Simulation summary

Compound; System; Method; Remark; ΔE_ads for the molecularly adsorbed state (negative = stable) [eV]
model SiOCH: methylated a-SiO2, 2.8 Si-CH3 nm⁻², 1.4 OH nm⁻²; "bis(ethylcyclopentadienyl)ruthenium adsorbed on a full inhibitor layer of butylphosphonic acid (bound by BuPO3H2 + OH* → PC4H10O3* + H2O; 0.7 per nm²), 1.45 nm² cell"; rev-vdW-DF2//r²SCAN+rVV10; "not checked against measurements; one patch of a glass that a learned potential made; the slab may have a lower form"; -0.83